First-principles data

* SrVSbO6 (P-1), P-1 order with 67% unlike pairs: DFT-PBEsol (remark: doubtful) harmonic mean of the directional hole effective masses 2.148 m_0
* 15R-ZnS (R3m), +0.75% uniaxial strain along [0001]: Stillinger-Weber (force field) E(ε) − E(0) 0.227 meV/atom, uniaxial stress σ (positive in tension) 0.481 GPa
* Ca2TiO4 (I4/mmm): HLE17 strong-absorption onset (α = 10 μm⁻¹) 3.228 eV, reflectance at 589 nm 16.09 %, refractive index at 589 nm 2.339, optical extinction coefficient at a wavelength of 589 nm 0.000, refractive index at 193 nm 2.162, optical extinction coefficient at a wavelength of 193 nm 0.689
* Ge$_2$SrTe$_3$ (P$\bar{3}$m1): DFT-r2SCAN harmonic mean of the directional hole effective masses 0.390 m_0, isotropic shear modulus μ (Hill approximation) 32.09 GPa, E$_{Hill}$ 77.72 GPa, c$_{11}$ 82.76 GPa, c$_{12}$ 16.09 GPa
* Cu$_4$Hg$_5$Mn (P4/mmm), +1.2% (001) biaxial strain: DFT-PBEsol D(E) averaged from about 0.2 eV below to about 0.2 eV above E$_F$ 0.366 states/eV per atom, spin polarization near the Fermi level -24.94 %, highest spin moment of any atom 3.690 Bohr magnetons, mean biaxial stress (tension positive) 0.446 GPa
* Li$_3$NbO$_8$ (I$\bar{4}$2m): DFT-HSE06 mean atomic volume 10.7 Å3/atom
* NpAsTe (P4/nmm), +2% uniaxial strain along [001]: DFT-PBEsol D(E) averaged from about 0.2 eV below to about 0.2 eV above E$_F$ 2.571 states/eV per atom, spin polarization near the Fermi level 92.63 %, highest spin moment of any atom 3.420 Bohr magnetons, E(ε) − E(0) 1.733 meV/atom, uniaxial stress σ (positive in tension) 1.335 GPa
* MgBe4SSe4 (R3m), +1% biaxial strain in the (10-10) plane: EV93 computed direct gap E$_g$,dir 3.317 eV
* AgSe$_3$Sn$_2$ (Immm), -2% (001) biaxial strain: DFT-r2SCAN lattice parameter along the a axis 4.051 Å, b 5.641 Å, cell parameter along the c axis 12.60 Å, ρ 6.715 g/cm³, mean nearest-neighbour distance 2.820 Å, minimum first-shell coordination distance d$_{min}$ of Sn 2.820 Å
* Pd3S (Cmcm), -1.5% uniaxial strain along [100]: r2SCAN+SOC D(E) averaged from about 0.2 eV below to about 0.2 eV above E$_F$ 0.339 states/eV per atom
* CdCuO$_2$ (I$\bar{4}$2d): DFT-r2SCAN computed energy band gap 0.00 eV
* titanium orthosilicate (Cmmm): MACE-MPA-0 (machine-learned potential) K$_0$ 249 GPa
* AuC$_4$CuRb$_2$ (P4/mmm): DFT (LDA) ΔE$_f$ 0.48 eV/atom
* ordered GeSSe$_{0.5}$Te$_{0.5}$ (Cm), under 1 GPa pressure: mBEEF D(E) averaged from about 0.2 eV below to about 0.2 eV above E$_F$ 0.312 states/eV per atom
* V8Au (I4/mmm), +2% uniaxial strain along [001], other dimensions held: DFT-r2SCAN (remark: doubtful) E(ε) − E(0) 4.529 meV/atom
* ScBiS3 (P-1), P-1 order with 75% unlike pairs: DFT-r2SCAN ΔE$_f$ -1.24 eV/atom
* trigonal HfTi3MoSe10 (P3m1): r2SCAN+rVV10 computed energy band gap 0.00 eV
* Cr$_3$MnSe$_8$ (R$\bar{3}$m): DFT (LDA) magnetic moment 0.80 Bohr magnetons per atom
* stannite Cu2ZnSiTe4 (I-42m), +3% uniaxial strain along [110]: DFT-HSE06 computed direct gap E$_g$,dir 0.991 eV [experiment: unstrained Cu2ZnSiTe4 (stannite, I-42m): band gap = 1.47 eV (300 K, direct)]
* ordered Mg$_{0.5}$Cd$_{0.5}$BeS$_2$ (P3m1): DFT-PBEsol m$_e$* 0.30 m_0
* AlCsTe$_2$ (Immm): WC (remark: doubtful: it includes the strain energy of another functional's geometry) ΔE$_f$ -0.84 eV/atom
* HgTe (P6422): DFT-HSE06 ΔE$_f$ -0.17 eV/atom [experiment: HgTe (F-43m): formation enthalpy = -7.6 kcal/mol (298 K)]
* Cu$_2$GeSTe$_2$ (Imm2): PET-OMat-S (machine-learned potential) mean atomic volume 24.4 Å3/atom
* ThSnTe3 (P21/m): MS1 harmonic mean of the directional hole effective masses 0.186 m_0
* CuHfTi (P4/nmm): PET-MAD-S 1.6 (machine-learned potential) mean atomic volume 16.8 Å3/atom
* Tl2PdHg2Cl8 (C2/m): rVV10 computed direct gap E$_g$,dir 1.498 eV
* Mo2Se3Te (P3m1): rev-vdW-DF2 mean atomic volume 21.6 Å3/atom
* GeS$_3$Zn (R$\bar{3}$): DFT-PBEsol (remark: doubtful: it relaxed to a cell whose proportions differ from the given one's by over 8%) mean atomic volume 19.0 Å3/atom
* CrHf$_2$MnZr$_2$ (Cmcm), lattice parameters set to Zr$_2$CrTi$_2$Mn values: DFT-PBEsol D(E) averaged from about 0.4 eV below to about 0.4 eV above E$_F$ 1.011 states/eV per atom, isotropic shear modulus μ (Hill approximation) 39.64 GPa, E$_{Hill}$ 111.5 GPa, Poisson's ratio (Hill) 0.407, speed of sound (longitudinal, polycrystalline) 4.768 km/s, polycrystalline shear wave velocity 1.890 km/s
* Cd$_2$O$_8$Zr$_3$ (C2/m), +1% (010) biaxial strain: DFT-PBEsol m$_e$* 0.47 m_0
* CaLa$_2$O$_4$ (Fd$\bar{3}$m): DFT-r2SCAN ΔE$_f$ -3.46 eV/atom
* CrPbRh$_2$ (I4/mmm), +2% (001) biaxial strain: DFT-r2SCAN reflectance at 589 nm 61.32 %, refractive index at 589 nm 3.737, optical extinction coefficient at a wavelength of 589 nm 4.025, refractive index at 193 nm 1.519, optical extinction coefficient at a wavelength of 193 nm 1.959